Calculated properties

Q: What does binary-encounter-Bethe (BEB) theory on G0W0 levels//ωB97X-D3(BJ) give for gaseous Hf(OiPr)4 (name: tetraisopropoxohafnium) (remark: not checked against measurements)?
A: The ⟨σ_ion v⟩ for Maxwellian electrons at kT_e = 2 eV is 9.1e-16 m³/s, the ⟨σ_ion v⟩ for Maxwellian electrons at kT_e = 3 eV is 8.1e-15 m³/s, the ⟨σ_ion v⟩ for Maxwellian electrons at kT_e = 5 eV is 5.7e-14 m³/s and the ⟨σ_ion v⟩ for Maxwellian electrons at kT_e = 10 eV is 3.1e-13 m³/s.

Task: estimate the DLPNO-CCSD(T)/CBS//B3LYP-D4 plus ωB97M-V/SMD solvation result for Si–Si bond rupture in aqueous medium with HF2⁻ as the etching species (silicon represented by the cluster SiH2(SiH3)–SiH3) (no added explicit waters, c(etchant) = 1 mol dm⁻³, via an associative pathway) (remark: this method missed its lab check; in ωB97M-V/SMD it lies below a neighboring minimum, so is no barrier from that side; with so few waters the separated reactants lie too high, so the etchant seems too reactive).
Answer: ΔG‡ of TS2 (Si–Si scission, 25 °C) measured from the separated reactants 78.7 kJ/mol and TS3 free energy referenced to the free reactants (H transfer, 25 °C) 81.8 kJ/mol

Q: What does r2SCAN+rVV10 with HSE06 band edges give for silicon in an interstitial position in triclinic Ge4SeS3 (P-1) (alloy with an ordered atomic arrangement) (remark: a lower state may be missing; such peaks were too low in GaN)?
A: The emission peak energy for radiative hole capture in charge state +1 is 0.46 eV.

Q: What does HISS give for a sodium-on-gallium substitution in beta-gallium oxide (Ga site, CN = 6 (O), d_avg = 2.00 Å, M = 1 μB (q = +1), 0 μB (q = 0))?
A: The configuration-coordinate difference ΔQ between the q = +1 and q = 0 equilibrium geometries is 2.93 amu^½ Å and the largest atomic displacement between the +1 and 0 charge states is 0.21 Å.

Q: What does LAK on r2SCAN geometries give for a Ga atom (bonded to 4 O; 2.97 Å from the defect) at an O vacancy holding two H (charge +2; as one H on metal and a hydroxyl; the missing O was bonded to 1 In, 1 Ga and 1 Zn; nearest metals Zn at 1.9 Å, Ga at 2.1 Å, In at 2.9 Å, Ga at 3.3 Å and Ga at 3.3 Å) in amorphous In-Ga-Zn-O (In:Ga:Zn = 1:2:1) (remark: such values missed their lab check; a learned potential made the glass)?
A: The gallium-71 quadrupolar coupling C_Q is 10.9 MHz.

Q: What does rev-vdW-DF2 give for an ordered monolayer of the sulfonic acid C6H6O3S (R-SO3H → RSO3* + ½ H2, R = phenyl) on (0001) face of bare ruthenium (3.97 molecules/nm², 2 per cell) (remark: this kind of calculation missed its lab check; such changes were mostly too negative)?
A: The change in work function after coating (Δφ) is -2.90 eV.

Q: What does r2SCAN molecular dynamics give for one impact of a neutral 25 eV Ar atom on Si(100)-(2×1), with one H on each dimer atom, after adding 5.1 HCl per nm² (at normal incidence onto a 0 K slab, aimed 0.1 Å from the highest Si, flight line 1.65 Å from Cl (1.1 Å above the top) and 0.10 Å from Si (at the top), depth below the top host atom, heights above it negative) (remark: one trajectory, not a mean)?
A: The ΔPE at 45.7 fs is 9.93 eV, the ΔPE at 69.9 fs is 10.07 eV, the ΔPE at 92.1 fs is 14.73 eV, the ΔPE at 132.6 fs is 17.72 eV and the ΔPE at 580.8 fs is 9.68 eV.

Q: What does r2SCAN on HSE06 geometries give for the gallium–molybdenum complex (Ga_In–Mo_In) in cubic indium oxide (charge +1, spin 1, on the In site with 6 O at a mean 2.18 Å and the In site with 6 O at a mean 2.19 Å, about C1 symmetry, nucleus: O with 1 Mo at 2.00 Å, 1 Ga at 2.24 Å and 2 In at 2.24 to 2.27 Å, 2.0 Å from the atom with the most spin)?
A: The integrated spin magnetization in the atom's Voronoi volume is 0.040 electrons.

Task: estimate the optB86b-vdW on r2SCAN geometries result for Sb_i diffusion in cubic nickel disilicide (Fm-3m) (remark: not checked against measurements).
Answer: E_m (3D) 1.47 eV and solution energy at the highest saddle point, relative to bulk Sb 6.88 eV

Q: What does LAK with a full core hole on r2SCAN geometries give for an O atom (neighbours In at 2.09 Å (which has 5 O), In at 2.12 Å (5 O), In at 2.15 Å (4 O); 2.46 Å from the defect) at an O vacancy (charge 0; the missing O was bonded to 3 In; nearest metals In at 1.7 Å, In at 1.9 Å, In at 2.0 Å, Zn at 3.1 Å and Zn at 3.4 Å) in low-density a-InGaZnO4 model with ρ = 4.75 g·cm⁻³ (remark: such values missed their lab check; a learned potential made the glass)?
A: The O K-edge absorption onset shift relative to the same atom without the defect is -0.23 eV and the O K-edge NEXAFS centroid shift referenced to the same atom without the defect is -0.03 eV.

Q: What does HSE06 on r2SCAN geometries give for an H atom (neighbours Ga at 1.64 Å (which has 3 O), Zn at 1.87 Å (4 O); nearest O at 2.70 and 2.71 Å) at an O vacancy holding two H (charge +2; as one H on metal and a hydroxyl; the missing O was bonded to 2 Ga and 1 Zn; nearest metals Ga at 1.8 Å, Zn at 1.9 Å, Ga at 2.8 Å, Ga at 3.2 Å and In at 3.5 Å) in amorphous In-Ga-Zn-O (In:Ga:Zn = 10:1:1) (remark: such values missed their lab check, which had only other elements; a learned potential made the glass)?
A: The ²H quadrupolar coupling constant (C_Q) is 0.066 MHz and the asymmetry parameter of the nuclear quadrupole interaction is 0.23.

Q: What does ωB97M-V/SMD//B3LYP-D4 give for the second transition state in the aqueous cleavage of the Ge-Si bond of GeH(OH)2-SiH3 (a cluster model of SiGe) by OH⁻ with N(CH3)4⁺ (3 further explicit waters, etchant at 1 mol/L, its parts already together, associative path; at this point: Ge-Si breaks)?
A: The Ge-Si Wiberg bond order (bond to the leaving group) is 0.22, the intrinsic atomic orbital (IAO) charge on the Ge center is 1.40 e and the intrinsic atomic orbital (IAO) charge of the departing silicon is -0.27 e.

Task: estimate the r²SCAN result for nitrogen on the oxygen site with added hydrogen near the interface of a-HfO2 on a-In3GaZn2O8 (d_int = 0.5 Å (in a-In3GaZn2O8, from interface #1)) (remark: one site in one model; includes a wider rearrangement of the stack; not checked against measurements).
Answer: ΔE_pass relative to H2 molecules, E_F at mid-gap of a-In3GaZn2O8 (negative = exothermic) -1.98 eV

Task: estimate the r2SCAN with half a core hole result for an O atom (neighbours In at 2.17 Å (which has 5 O), In at 2.18 Å (6 O), In at 2.20 Å (6 O), In at 2.26 Å (6 O)) in a-InZnO (In:Zn = 2:1) (defect-free, melt-quenched sample 4, broadened by 1 eV, energy scale aligned to the experimental peak of ZnO) (remark: such values missed their lab check; a learned potential made the glass).
Answer: onset energy of the oxygen K-edge NEXAFS spectrum at the 0.25 Mb level 531.44 eV, centroid energy of the O K-edge absorption spectrum between 528 and 548 eV 538.37 eV, O K-edge XAS peak position (1st of 3 peaks) 533.7 eV, O K-edge XAS peak position (peak 2 of 3) 539.3 eV and energy of the 3rd of 3 peaks in the O K-edge XAS spectrum 546.4 eV

Task: estimate the r2SCAN on HSE06 geometries result for C on Al's site next to Ca on Al's site in alpha-Al2O3 (R-3c) (charge -3, spin 1/2, about C1 symmetry, nucleus: O with 1 C at 1.41 Å, 2 Al at 1.85 to 1.92 Å and 1 Ca at 2.12 Å, 1.41 Å from the atom with the most spin).
Answer: quadrupolar coupling constant χ of oxygen-17 -7.71 MHz and integrated spin magnetization in the atom's Voronoi volume 0.061 electrons

Task: estimate the r²SCAN result for K on Si's site in IrSi (Pnma) (remark: not checked against measurements; may not be converged with the cell's size).
Answer: K impurity formation energy, referenced to bulk K and bulk Si 6.10 eV

Task: estimate the r2SCAN ΔSCF on r2SCAN+rVV10 geometries result for a surface Co atom (bonded to 9 Co, and to N of the adsorbate; 0.1 Å above the adsorbate-free surface's top heavy atom; one of 3 alike) beside the adsorbed product of the step NMe2* → NMe* + CH3* (earlier: NMe2 is adsorbed alone) on clean (0001) surface of cobalt (adsorbed at a surface density of 1.19 × 10¹⁴ per cm²) (remark: its lab check passed, but had no case like this; the product may have lower forms; about the mean of a spin-split line).
Answer: Co 2p3/2 core-level shift with respect to the substrate line 0.02 eV, initial-state term of ΔE_B(Co 2p3/2) relative to the substrate line 0.05 eV and screening component of the substrate-referenced cobalt 2p3/2 binding-energy shift -0.03 eV

Q: What does r2SCAN + T-matrix and Boltzmann transport give for a cobalt-on-tin substitution in rutile tin dioxide (uncharged, 1 unpaired spin per defect, 1×10^20 defects per cm³, mean over directions) (remark: this method missed its lab check; leaves out scattering by the defect's spin or reorientation)?
A: The relative reduction in κ_ph (300 K) is 16 % and the extra thermal resistivity at room temperature is 4.2 m K/kW.

Q: What does optB88-vdW//rev-vdW-DF2 give for the elementary step SiCl4* → SiCl3* + Cl* on the Cl-precovered (4.4 per nm²) Si-terminated Mo3Si(110) surface (slab cell with a surface area of 1.35 nm²) (remark: the same calculation in rev-vdW-DF2 missed its lab check on clean surfaces' barriers; any barrier to entering the layer is left out; DFT didn't follow the whole path)?
A: The transition-state level on the energy profile, with the gas-phase reactant as zero is -0.36 eV.

Task: estimate the HSE06 result for the niobium–fluorine complex (Nb_Zr–F_i) in m-zirconia (charge -1, spin 1/2, about C1 symmetry, nucleus: Nb with 7 O at 1.97 to 2.39 Å, part of the defect and with the most spin) (remark: transition-metal guests' couplings missed their lab check; much of the isotropic part may be the PAW potential's error; the PAW potential put a test molecule's isotropic part far off; the orbital term is left out, and may be large).
Answer: ⁹³Nb isotropic hyperfine coupling constant -198 MHz

Q: What does HSE06 give for an iron-on-lanthanum substitution in hexagonal lanthanum oxide (charge 0, spin 5/2, about C3v symmetry, nucleus: O with 1 Fe at 1.93 Å and 3 La at 2.37 Å, 1.93 Å from the atom with the most spin)?
A: The ¹⁷O A_iso is -12.1 MHz, the ¹⁷O anisotropic hfi parameter (A∥ − a)/2 is -2.92 MHz, the quadrupolar coupling constant χ of oxygen-17 is -2.14 MHz, the nuclear quadrupole coupling asymmetry η is 0.00, the integrated spin magnetization in the atom's Voronoi volume is 0.187 electrons and the integrated s spin density inside the atomic PAW sphere is 0.008 electrons.

Q: What does r²SCAN give for Ti on Si's site next to interstitial H in β-Si3N4 (P63/m) (net spin 1 μB at charge 0 and 0 μB at charge -1, in a metastable form at charge 0) (remark: a lower electronic state was found; from an extrapolated curve; such values missed their lab check)?
A: The reorganization energy in charge state 0, from the optimized geometry of charge state -1 is 1.43 eV.

Task: estimate the DD-PBE0 on r2SCAN geometries result for an additional nickel atom in the amorphous GeO2 matrix (total charge +2, sample mean over the set of cells) (remark: not checked against measurements; a learned potential made the glass).
Answer: energy barrier to migrate 10 Å from the most stable site 1.72 eV

Task: estimate the r2SCAN on HSE06 geometries result for the magnesium–silicon complex (Mg_Si–Si_C) in 4H-silicon carbide (4H polytype, charge +1, spin 1/2, on the hexagonal site of Si and the quasi-cubic site of C, about Cs symmetry, nucleus: C with 4 Si at 1.88 to 1.90 Å, 3.24 Å from the atom with the most spin, mean of 2 alike) (remark: this charge is never the stable one).
Answer: integrated spin magnetization in the atom's Voronoi volume 0.062 electrons

Task: estimate the B3LYP-D4/C-PCM result for the aqueous cleavage of the Si-O bond of Si(OSiH3)(CH3)2-OSiH3 (a cluster model of a low-k organosilicate) by water (helped by NH3) (3 further explicit waters, etchant at 1 mol/L, associative path) (remark: this method missed its lab check).
Answer: Gibbs free energy increase at 25 °C between the two points that define the ωB97M-V barrier 95.8 kJ/mol

Q: What does CCSD(T)//ωB97X-D3(BJ) give for cleavage of the NbF4(AsH3)–F bond in gas-phase NbF5(AsH3) (remark: not checked against measurements)?
A: The BDE at 0 K is 5.37 eV.

Task: estimate the r²SCAN result for carbon on the oxygen site with added hydrogen near the interface of a-SiO2 on a-InGaZnO4 (d_int = 6.7 Å (in a-InGaZnO4, from interface #2)) (remark: one site in one model; shallow levels aren't counted; the passivant doesn't stay bonded at the defect; a nearby site is lower; a lower state of another sort isn't counted; includes a wider rearrangement of the stack; its depth differs with its charge).
Answer: stable charge state across the a-InGaZnO4 band gap 7 e

Q: What does r2SCAN on HSE06 geometries give for the tin–zirconium complex (Sn_Si–Zr_Si) in α-quartz silica (charge +1, spin 1/2, about C1 symmetry, nucleus: O with 1 Sn at 2.01 Å and 1 Zr at 2.33 Å, with the most spin)?
A: The quadrupolar coupling constant χ of oxygen-17 is -13.2 MHz and the integrated spin magnetization in the atom's Voronoi volume is 0.892 electrons.

Q: What does r²SCAN give for C on O's site near the interface of amorphous Al2O3 on β-Ga2O3(-201) (site 0.8 Å deep in the β-Ga2O3 layer from interface 1) (remark: one site in one model; shallow levels aren't counted; the defect moves or rebonds away from this site; includes a wider rearrangement of the stack)?
A: The stable charge state q for E_F at valence-band maximum of β-Ga2O3 is 6 e and the lowest-formation-energy charge state, E_F at CBM of β-Ga2O3 is -1 e.

Task: estimate the PBEsol on HSE06 geometries result for the strontium–tantalum complex (Sr_Hf–Ta_Hf) in o-hafnium oxide (Pca2_1) (charge -2, spin 1/2, about C1 symmetry, nucleus: O with 1 Ta at 2.05 Å and 2 Hf at 2.12 to 2.16 Å, 2.05 Å from the atom with the most spin) (remark: the electron may be partly the host's own).
Answer: ¹⁷O A_iso 3.96 MHz, ¹⁷O anisotropic hfi parameter (A∥ − a)/2 -3.64 MHz, quadrupolar coupling constant χ of oxygen-17 2.25 MHz and integrated spin magnetization in the atom's Voronoi volume 0.042 electrons

Q: What does r²SCAN give for the magnesium–vacancy complex (Mg_Sc–Vac_O) in cubic scandium oxide (charge state +1, at the Sc site coordinated by 6 O at 2.08–2.16 Å) (remark: such values missed their lab check)?
A: The initial-state ΔBE(O 1s) vs. defect-free crystal (single atom at r = 3.3 Å from defect center) is 0.55 eV, the initial-state ΔBE(O 1s) vs. defect-free crystal (single atom at r = 4.4 Å from defect center) is 0.29 eV, the initial-state ΔBE(O 1s) vs. defect-free crystal (single atom at r = 4.5 Å from defect center) is 0.46 eV, the initial-state ΔBE(O 1s) vs. defect-free crystal (single atom at r = 4.7 Å from defect center) is 0.55 eV and the initial-state ΔBE(O 1s) vs. defect-free crystal (single atom at r = 5.1 Å from defect center) is 0.52 eV.

Q: What does ωB97M-V/C-PCM//B3LYP-D4 give for Si–Si bond cleavage in the SiGe cluster model Si(OH)3-Si(SiH3)2GeH3 by HF2⁻ in aqueous solution (3 added explicit waters, c(etchant) = 1 mol/L, along the associative path) (remark: this method missed its lab check)?
A: The Gibbs energy change ΔG for forming the prereaction complex from the separated reactants at 25 °C is 6.0 kJ/mol, the first transition-state free energy with respect to infinitely separated reactants (silicon–fluorine bond formation and hydrogen transfer, 25 °C) is 38.5 kJ/mol, the relative free energy ΔG of the adduct IM1 at 25 °C (separated reactants taken as zero) is 23.2 kJ/mol, the ΔG‡ of TS2 (Si–Si scission, 25 °C) measured from the separated reactants is 29.8 kJ/mol, the relative Gibbs energy ΔG of INT2 (bond cleaved, incoming group bound to the central atom, 25 °C, separated reactants as zero) is -3.6 kJ/mol and the TS3 free energy referenced to the free reactants (H transfer, 25 °C) is 14.5 kJ/mol.